{"formula": "α-cristobalite SiO2(101) with 4.9 single silanols per nm²", "case": "band of the antisymmetric C-H stretch of CH3 bonded to O (6 modes per cell) at the reacting site before the step O-Hf(OMe)3* + H2O → O-Hf(OH)(OMe)2* + MeOH (earlier: Hf(OMe)4 monomer binds at O-H and loses OMe as MeOH), 1.6 nm² cell", "xc": "r2SCAN+rVV10", "avg. bond length (stretching bonds) [angstrom]": 1.095, "Cartesian force constant of the bonded pair projected onto the bond axis [eV/Å²]": 29.2}
{"formula": "HfO2(-111) (monoclinic, hydroxylated, terminal OH 2.3/nm², bridging OH 2.3/nm²)", "case": "band of the O-H stretch of OH bonded to Hf (one mode per cell) at the reacting site before the step OH* + MeSO3H → O3SMe* + H2O, 1.3 nm² cell", "xc": "PBEsol", "avg. bond length (stretching bonds) [angstrom]": 0.972}
{"formula": "β-Si3N4(0001) with 6.0 NH2 and 6.0 NH per nm²", "case": "band of the symmetric N-H stretch of NH2 bonded to Hf (the lower in wavenumber of 2 such; one mode per cell) at the reacting site before the step N-HfCl(NH2)2* + NH3 → N-Hf(NH2)3* + HCl (earlier: HfCl4 binds at N-H and loses Cl as HCl, then NH3 replaces the grafted group's Cl with NH2, releasing HCl (twice)), 1.5 nm² cell", "xc": "PBEsol", "avg. bond length (stretching bonds) [angstrom]": 1.029}